Calculated properties

Cu2CdO4 [P2/c] by r2SCAN → volumetric mass density 5.84 g/cm3, energy above the lowest-energy combination of other phases 104 meV atom⁻¹, cohesive energy Ec 3.66 eV/atom
CsRu2Sb2 [I4/mmm] by r2SCAN → volumetric mass density 6.78 g/cm3, energy above the lowest-energy combination of other phases 104 meV atom⁻¹, cohesive energy Ec 3.90 eV/atom, electronic density of states at the Fermi level N(EF) 0.65 per eV per atom
MoZn₃In₈Sn₄Sb₁₅Se [Cm, No. 8], (011) face by r2SCAN+rVV10 → E_surf 0.6 J m⁻²
Y₂CBr₂ [R-3m, No. 166], Hᵢ defect by r2SCAN+rVV10, against HSE06's band edges → formation energy of H_i⁺ at the VBM -0.94 eV
CsPr₃Ru₄Ir₄Si₈ [P4/mmm, No. 123] by r2SCAN → shear modulus 61 GPa, elastic modulus 149 GPa
ThCo [P63/mmc], (20-21) surface, no spin by r2SCAN+rVV10 → E_surf 1.6 J m⁻²
Sr32RhSn15 [Im-3m] by r2SCAN → calculated band gap 0.0 eV
TlZnBO₃ [P-1, No. 2] by HSE06 → calculated minimum direct band gap 4.06 eV
Ra₄Te₃ [R-3m, No. 166] by r2SCAN → shear modulus 8 GPa, elastic modulus 20 GPa
CdZnAlAsSe2 [P2] by r2SCAN → ΔEf -0.7 eV/atom
Ti₃Si₂ [P6₃mc, No. 186] by r2SCAN → volume 15 A^3/atom
CsNaLiAlO3 [Cc] by GW (G₀W₀@r2SCAN) → calculated band gap 6.1 eV